Computed values

MACE-MPA-0 (machine-learned potential) gives Ti3SrBa2O9 [P-3m1] (-3% strain applied along the [11-20] axis) a V/N of 12.6 A^3/atom.